First-principles data

With r2SCAN meta-GGA, we obtain for hexagonal Mn3Co3B2C [P-62m, hexagonal] an E_f of -0.21 eV/atom.